Calculated properties

Compound; Case; Method; Remark; Result
the gas-phase dissociation RuF3Cl⁻ → RuF3 + Cl⁻; -; ωB97M-V//ωB97X-D3(BJ); not checked against measurements; dissociation energy at 0 K 3.29 eV
gaseous BBrI2; name: bromodiiodoborane; CCSD(T)//ωB97X-D3(BJ); not checked against measurements; "adiabatic ionization energy (the cation is rearranged) 9.35 eV; vertical electron affinity 0.75 eV; adiabatic electron affinity 1.21 eV; anion vertical detachment energy 1.95 eV"
Hf_Al at the 180° domain wall parallel to (21-30) in hexagonal wurtzite AlN; charge state +1, one defect per 81 Å² of an IDB* kinked every 2½ cells, wall step displacing the kinks, -2% biaxial strain perpendicular to the polarization; r²SCAN+rVV10; "not checked against measurements; uncorrected for its images' field, which can attract the wall"; "binding energy to the wall (positive if they attract) 0.014 eV; size of its energy difference between the two domains 0.000 eV"
substitutional Sb at a top-layer Si site of the Si-terminated IrSi(011) surface; crystal axes b, a, c in order of increasing length; r²SCAN+rVV10 on rescaled rev-vdW-DF2 geometries; the same calculation in rev-vdW-DF2 missed its lab check on pure metals; substitution energy (Sb taken from gaseous SbH3 minus 3/2 H2, Si returned to solid Si) -1.64 eV
amorphous In3GaZn2O8 capped with amorphous HfO2; "O atom (bonded to 1 H at 0.98 Å, 1 Ga at 1.93 Å and 1 In at 2.24 Å; bonded to the added H; 6.1 Å into the amorphous In3GaZn2O8 from the interface) at Sn on In's site with added H (charge +2; 4.4 Å into the amorphous In3GaZn2O8 from the interface) in a stack"; PBEsol ΔSCF on HSE06 geometries; "atoms' shifts narrowly missed their lab check; one small model of the interface"; "core-level O 1s binding-energy shift (relative to the same atom without the defect) 2.33 eV; initial-state part of the O 1s shift (relative to the same atom without the defect) 1.65 eV; final-state (screening) part of the O 1s shift (relative to the same atom without the defect) 0.68 eV"
a (111) superlattice of perovskite SrTiO3 and SrHfO3; 3 and 1 cation planes in turn, stress-free, space group P-1, pseudocubic axes a ≤ b ≤ c; r²SCAN+rVV10; not checked against measurements; "lattice constant a 3.930 Å; lattice constant b 3.933 Å; lattice constant c 3.967 Å; volume per formula unit 61.32 Å³; mean bond angle at the anions that join octahedra 168.9 degrees; largest deviation of a cell angle from 90° 0.2 degrees"
otherwise H-covered Ge(110); band of the Ge-H stretch of GeH bonded to three Ge (2 modes per cell) at the reacting site after the step SiH4(g) → SiH3* + H* (at two bonded surface atoms (bare Ge and bare Ge)), 1.4 nm² cell; DFT (PBEsol); the product may have lower forms; harmonic wavenumber (intensity-weighted mean) 1981 cm-1
Cl on O's site in amorphous In-Ga-Zn oxide (In:Ga:Zn = 2:1:2); at an O site originally bonded to Zn at 2.01 Å, In at 2.08 Å, In at 2.19 Å, In at 2.24 Å; HISS; "a learned potential made the glass; not checked against measurements; one site in one model"; "reaction energy of filling the O vacancy (negative if favourable) (from ½Cl2, charge 0 when empty and +1 when filled, Fermi level at the conduction band minimum) -1.24 eV; reaction energy of filling the O vacancy (negative if favourable) (from ½Cl2, charge +2 when empty and +1 when filled, Fermi level at the conduction band minimum) -3.21 eV"
gas-phase dissociation SiH2MeCl → SiHMeCl + H; -; PBE0-D3(BJ)//ωB97X-D3(BJ); not checked against measurements; bond dissociation energy at 0 K 3.72 eV
bare Si0.5Ge0.5(100), with buckled dimers (p(2×2)) versus amorphous SiO2 with 4.1 OH per nm²; initial uptake of SiH3Cl with no inhibitor, 10 Pa precursor partial pressure; transition-state theory on HSE06-D3(BJ)//r²SCAN+rVV10 (no better than guessing on published processes); "r2SCAN+rVV10 missed its lab check on sticking probabilities; first steps on ideal surfaces, not a film's selectivity; one patch of a glass that a learned potential made; the limits are for a further step that takes 1 s or no time; the slab has a lower form; this approach missed its lab check on selectivity; uptake on bare SiGe may be too low"; "lower limit of log10 of the uptake rate on bare SiGe over that on SiO2 (400 °C) 6.2; lower limit of log10 of the uptake rate on bare SiGe over that on SiO2 (500 °C) 4.1; lower limit of log10 of the uptake rate on bare SiGe over that on SiO2 (600 °C) 2.3; upper limit of log10 of the uptake rate on bare SiGe over that on SiO2 (400 °C) 8.1; upper limit of log10 of the uptake rate on bare SiGe over that on SiO2 (500 °C) 7.5; upper limit of log10 of the uptake rate on bare SiGe over that on SiO2 (600 °C) 7.0"
AlN (wurtzite), B content 8.33% and Gd content 8.33% of cation sites; 0 GPa, Al40B4Gd4N48 quasirandom supercell, single configuration; r²SCAN+rVV10; -; "static permittivity perpendicular to c (at fixed strain) 9.48; static permittivity along c (at fixed strain) 10.86"
gaseous WO2H(OiPr)⁻; doublet, anion of: hydrido(isopropoxo)dioxotungsten; ωB97X-D3(BJ); -; largest O-W-O angle 118 degrees
a-InGaZnO4; "In atom (bonded to 5 O; 3.12 Å from the defect) at interstitial H (charge -1; as a hydroxyl; nearest metals Zn at 2.4 Å, Ga at 2.4 Å, Zn at 2.5 Å, In at 2.7 Å and In at 2.8 Å)"; r2SCAN meta-GGA; "not checked against measurements; a learned potential made the glass; metals trap two of the electrons, and in HSE06 such forms are almost never as stable as charge +1; without the cell's charged background, about 0.2 eV higher per unit of positive charge; with the core hole its sign may differ"; "initial-state In 1s binding-energy shift (relative to its element's mean in the defect-free film) -0.26 eV; initial-state In 1s binding-energy shift (relative to the same atom without the defect) -0.18 eV"
interstitial H near the interface of amorphous Al2O3 on amorphous SiO2; 0.3 Å into the amorphous SiO2 from interface 2, bonded to 1 O at charge +1, bonded to 1 Al at charge -1, Fermi level at the VBM of amorphous Al2O3, against H2 molecules; HSE06 hybrid DFT; "one site in one model; the H stays a proton, with its electrons on the stack's own atoms; not checked against measurements"; formation energy (charge 0) 1.94 eV
a-Ga2O3; "O atom (bonded to 3 Ga; 3.64 Å from the defect) at interstitial H (charge +1; as a hydroxyl; nearest metals Ga at 2.2 Å, Ga at 2.3 Å, Ga at 2.6 Å, Ga at 2.9 Å and Ga at 2.9 Å)"; LAK on r²SCAN geometries; "such values missed their lab check; a learned potential made the glass; includes a lasting rearrangement of the glass"; quadrupole coupling C_Q of ¹⁷O 4.89 MHz
gas-phase reaction Zn(C2H5)(hfac) → Zn(hfac) + C2H5; hfac: hexafluoroacetylacetonate; RPBE//PBE0-D3(BJ); not checked against measurements; reaction enthalpy at 298 K 247.1 kJ/mol
bare monoclinic-phase HfO2 (-111) substrate; C atom (bonded to 2 H, O and C) of intact adsorbed EtOH, 0.76 nm⁻² coverage; r²SCAN ΔSCF on r²SCAN+rVV10 geometries; not checked against measurements; "core-level C 1s binding-energy shift (relative to C bonded to 2 H, O and C in gaseous EtOH) -0.45 eV; initial-state part of the C 1s shift (relative to C bonded to 2 H, O and C in gaseous EtOH) 0.95 eV; final-state (screening) part of the C 1s shift (relative to C bonded to 2 H, O and C in gaseous EtOH) -1.40 eV"
V_O near the m-HfO2(001)/a-SiO2 interface; site 3.4 Å inside monoclinic HfO2, counted from interface 1, coordinated to 3 Hf; TASK; "one site in one model; a metastable level in HSE06; the same calculation in HSE06 missed its lab check"; "transition level above valence band of monoclinic HfO2 (0/-1) 5.48 eV; transition level above valence band of monoclinic HfO2 (-1/-2) 4.86 eV"
Langmuir–Hinshelwood step cyclo[CH(O)CHCHCHCHCH](a) + O(a) → cyclo[CCH(O)CHCHCHCH](a) + OH(a) over Mo(111); -; rev-vdW-DF2; this method missed its lab check; activation barrier from the separately adsorbed reactants 1.49 eV
dissociative electron attachment to gas-phase CH2ClBr yielding H⁻ and CHClBr; -; CCSD(T)//ωB97X-D3(BJ); not checked against measurements; thermochemical threshold energy at 0 K 3.38 eV
reaction NiH⁺(g) → Ni⁺(g) + H(g); -; ωB97M-V//ωB97X-D3(BJ); "not checked against measurements; the double hybrid and the other functionals disagree"; dissociation energy at 0 K 1.88 eV
otherwise uncovered (10-10) surface of GaN; "reaction N2H4(g) + H* → N2H3* + H2(g) (exchange with a surface group; the molecule's H atom bonds to the surface group's H atom, and the rest of the molecule stays on the surface) at a surface Ga atom, in-plane supercell area 1.32 nm²"; r²SCAN+rVV10; -; "H-H distance at the transition state (a bond that the reaction forms) 1.15 Å; N-H distance at the transition state (a bond that the reaction breaks) 1.20 Å; Ga-H distance at the transition state (a bond that the reaction breaks) 2.05 Å; lower bound on the transition state's imaginary frequency 1325 cm-1"
the reaction cyclo[CH2CH2CH2CHCH]* → cyclo[CH2CH2CHCHCH]* + H* on Al-terminated γ-TiAl(110); -; rev-vdW-DF2; this method missed its lab check; "activation barrier from the adsorbed reactant 1.15 eV; energy of the transition state relative to the gas-phase reactant 0.61 eV"
gaseous W(OMe)2⁻; quartet, anion of: dimethoxotungsten; ωB97X-D3(BJ); the ion is at best metastable; zero-point energy 2.217 eV